Computed values

ScPtSi (Pnma)
functional: r2SCAN
average phonon frequency of the Sc atoms: 200 cm⁻¹
average phonon frequency of the Pt atoms: 106 cm⁻¹
average phonon frequency of the Si atoms: 299 cm⁻¹

Ba$_{5}$Pt$_{2}$O$_{9}$ (barium platinum oxide) (P321, No. 150)
functional: r2SCAN
rms displacement of Ba along c at 298 K: 0.094 angstrom
rms vibrational amplitude of barium in a direction perpendicular to c at 298 K: 0.094 angstrom
rms displacement of Pt along c at 298 K: 0.063 angstrom
rms vibrational amplitude of platinum in a direction perpendicular to c at 298 K: 0.067 angstrom
rms displacement of O along c at 298 K: 0.094 angstrom
rms vibrational amplitude of oxygen in a direction perpendicular to c at 298 K: 0.096 angstrom

Ta$_{4}$NiP (tantalum nickel phosphide) (P4/mcc, No. 124)
functional: r2SCAN
SC gap: 0.18 meV
relative spread of the superconducting gap: 47 %
London penetration depth λ$_{L}$: 75 nm
coherence length: 240 nm
electronic specific heat coefficient γ including electron-phonon enhancement: 13 mJ/(K² mol of formula units)
N_↑(E$_{F}$) + N_↓(E$_{F}$): 0.63 per eV per atom

defect chalcopyrite ZnGa2Se4 (I-4)
functional: r2SCAN
ε$_{∞}$: 6.73
ionic part of the relative permittivity: 3.05
refractive index n: 2.60
n$_{max}$ − n$_{min}$: 0.031
optical reflectivity at photon energies below E$_{g}$: 0.197
electronic polarizability volume: 26.6 Å³ per formula unit

Sr$_{2}$CaIn$_{2}$As$_{4}$ (strontium calcium indium arsenide) (C2/m, No. 12), holes
functional: HSE06 + spin-orbit coupling
S at carrier concentration 1e+18 cm⁻³ and T = 600 K: 573 uV/K
S at carrier concentration 1e+19 cm⁻³ and T = 600 K: 381 uV/K
S at carrier concentration 1e+20 cm⁻³ and T = 600 K: 192 uV/K
S at carrier concentration 1e+21 cm⁻³ and T = 600 K: 70 uV/K

InSbSe (Pm, No. 6), calculated at 300 K
functional: r²SCAN+rVV10
frequency ω at which the normalized cumulative κ$_{L}$ reaches 50%: 31 cm⁻¹
frequency ω at which the normalized cumulative κ$_{L}$ reaches 90%: 70 cm⁻¹

Cu2GeS3 (Imm2)
functional: HSE06 + spin-orbit coupling
intrinsic S at 600 K: -201 uV/K
intrinsic S at 900 K: -157 uV/K

K$_{2}$ReH$_{9}$ (potassium rhenium hydride) (P-62m, No. 189)
functional: r2SCAN
square of the largest thickness-shear coupling factor k: 3.9 %
maximum effective transverse piezoelectric coefficient e$_{31}$,f: 0.22 C/m²
largest energy harvesting figure of merit e$_{31}$,f²/ε: 0.77 GPa

RhPSe (P2$_{1}$3, No. 198)
functional: r2SCAN
mean force-constant self-term for Rh: 278 N/m
mean force-constant self-term for P: 232 N/m
mean force-constant self-term for Se: 218 N/m

rutile PtO$_{2}$
functional: HSE06 + spin-orbit coupling
thermoelectric power of the undoped crystal at 600 K with density-of-states scattering: -636 uV/K
thermoelectric power of the undoped crystal at 900 K with density-of-states scattering: -438 uV/K

GaPSeS$_{3}$ (P1, No. 1)
functional: r2SCAN
remark: signs depend on the cell's orientation
linear electrooptic coefficient r52 (ionic term): 1.11 pm/V
linear electrooptic coefficient r41 (ionic term): 0.95 pm/V
linear electrooptic coefficient r63 (ionic term): 0.54 pm/V
linear electrooptic coefficient r23 (ionic term): -0.13 pm/V
linear electrooptic coefficient r51 (ionic term): 0.15 pm/V
linear electrooptic coefficient r13 (ionic term): 0.07 pm/V

gamma-Sn$_{3}$N$_{4}$
functional: HSE06
ε$_{∞}$: 6.73
refractive index n: 2.59
n$_{max}$ − n$_{min}$: 0.000
optical reflectivity at photon energies below E$_{g}$: 0.197
electronic polarizability volume: 14.5 Å³ per formula unit